Simulation summary

PBEsol run on FeSi-type PtAl, Ga_Pt, 1 of 16 replaced finished: substitution energy = 2.33 eV
LDA run on Sc3NiGa3Ge2 (#157), Pb_Ge, 1 of 6 replaced (remark: doubtful: it includes the strain energy of another functional's geometry) finished: substitution energy = 1.43 eV
r²SCAN+D3(BJ) run on MgVI4 (#166), Sc_Mg, 1 of 4 replaced finished: substitution energy = 0.07 eV
PBEsol run on rock-salt SnSe (Fm-3m), As substituting for Se, 1 in 16 (remark: doubtful) finished: substitution energy = 0.84 eV
r²SCAN+SOC run on delta′-Ti2N (#141), La_Ti, 1 of 20 replaced (remark: doubtful: it includes the strain energy of another functional's geometry) finished: substitution energy = 3.43 eV
HSE06 run on La2Pd5P2 (#123), Se_P, 1 of 8 replaced (remark: doubtful: this method may have relaxed the cell to another structure than the given one) finished: substitution energy = 0.55 eV
LDA run on anti-CdI2-type Ti2O (#164), B_O, 1 of 9 replaced (remark: doubtful: it includes the strain energy of another functional's geometry) finished: substitution energy = 5.20 eV
optB86b-vdW run on melilite-type Ba2CuGe2O7, P_O (next to 2 Ge), 1 of 28 replaced (remark: doubtful: it includes the strain energy of another functional's geometry) finished: substitution energy = 5.33 eV
r²SCAN+D3(BJ)+SOC run on In3AlAs2Sb2 (#156), Te_Sb (site 2 of 2), 1 of 8 replaced (remark: doubtful) finished: substitution energy = 0.13 eV
SevenNet-0 (machine-learned potential) run on PtNi2Cu5 (Pbam), Ag substituting for Ni, 1 in 8 finished: substitution energy = 0.33 eV
PBEsol run on Cu2Sb-type MnAlGe (P4/nmm), Sb substituting for Al, 1 in 8 finished: substitution energy = 1.39 eV
HSE06 run on Cd3HgSe2Te2 (Cmm2), S substituting for Te, 1 in 8 finished: substitution energy = -0.23 eV
LDA run on Zr3TiS8, P_S (next to 1 Ti and 2 Zr) in a sheet, 1 of 24 replaced (remark: doubtful: it includes the strain energy of another functional's geometry) finished: substitution energy = 2.62 eV
PBEsol run on Cs2ThCl6 (#225), Ba_Cs, 1 of 8 replaced finished: substitution energy = 1.15 eV
PBEsol run on ZrIrAs (P31m), Ge substituting for As (next to 3 Ir and 6 Zr), 1 in 9 finished: substitution energy = -0.11 eV
r²SCAN+rVV10 run on 1T-PtSe2, In_Pt, 1 of 9 replaced (remark: doubtful: it includes the strain energy of another functional's geometry) finished: substitution energy = 0.18 eV
mBEEF run on Hf3Si2 (#127), Mo_Si, 1 of 12 replaced (remark: doubtful: it includes the strain energy of another functional's geometry) finished: substitution energy = 3.21 eV
PBEsol run on NiAg2CuO4 (#10), Mg_Ni, 1 of 4 replaced finished: substitution energy = -3.51 eV
PBEsol run on Co3Si (#194), Mg_Co, 1 of 18 replaced finished: substitution energy = 1.09 eV
SCAN run on HfMoN (P3m1), P substituting for N, 1 in 9 (remark: doubtful: it includes the strain energy of another functional's geometry) finished: substitution energy = 1.22 eV
HSE06 run on Ge7S3SeTe3 (#1), Al_Ge (next to 1 S and 2 Se), 1 of 14 replaced (remark: doubtful: it includes the strain energy of another functional's geometry) finished: substitution energy = -0.76 eV
HSE06 run on HfPdSi (#62), Sc_Hf, 1 of 8 replaced (remark: doubtful: it includes the strain energy of another functional's geometry) finished: substitution energy = 0.00 eV
r²SCAN+rVV10 run on β-Mn3Al9Si, Mg_Mn, 1 of 6 replaced finished: substitution energy = 2.38 eV
PET-OMat-S (machine-learned potential) run on stannite-type Cu2CdGeTe4, Ti_Cu, 1 of 8 replaced finished: substitution energy = 0.11 eV
r2SCAN run on Pd5S2 (#2), Mn_Pd (10-fold site), 1 of 20 replaced finished: substitution energy = -0.95 eV
PET-OMAD-S (machine-learned potential) run on Nb3B4 (#12), Ta_Nb (7-fold site), 1 of 15 replaced finished: substitution energy = -0.04 eV
LDA run on Ni3ZnN (#221), O_N, 1 of 8 replaced (remark: doubtful: it includes the strain energy of another functional's geometry) finished: substitution energy = -0.16 eV
LDA run on SrCaAuN (#11), Pb_Ca, 1 of 8 replaced (remark: doubtful: it includes the strain energy of another functional's geometry) finished: substitution energy = 1.74 eV
PBEsol run on ZrNi2Ge3 (#139), As_Ge (5-fold site), 1 of 12 replaced finished: substitution energy = -0.33 eV
PBEsol run on inverse Heusler Fe2CoGe, Li_Ge, 1 of 8 replaced finished: substitution energy = 1.44 eV
HSE06 run on zircon-type ScVO4 (I41/amd), Nb substituting for Sc, 1 in 6 finished: substitution energy = 4.32 eV
optPBE-vdW run on Ag2Ga2STe3 (#5), Sb_Te (site 1 of 2), 1 of 12 replaced (remark: doubtful: it includes the strain energy of another functional's geometry) finished: substitution energy = 0.99 eV